Calculated properties

- Tm10S19 (space group P4_2/n): HSE06 (remark: 4f levels left out) calculated energy gap 1.19 eV
- Ti6Al7 (space group P4/m): r²SCAN G-modulus 81 GPa, Young modulus 197 GPa
- MnCo3Al4 (space group I4/mmm): r²SCAN (remark: the magnetic order is undecided) highest magnetic moment on any atom 2.44 μB, net magnetization 0.00 T, magnitude of the spin polarization at the Fermi level 0.00 %, lowest energy among non-FM spin configurations, referenced to FM -3 meV per magnetic atom
- Pb2Se5 (space group P1): r2SCAN+rVV10 volume per atom 27.6 A^3/atom